r2SCAN+rVV10 predicts that a (10-11)-oriented surface of Ir7As5Te3Se8 in R3, rhombohedral (remark: may be polar) has a surface energy of 1.43 J/m2.
r2SCAN gives a (0 0 1)-oriented surface of Cd2Rh2Lu in I4/mmm, tetragonal a surface energy of 0.61 J/m2.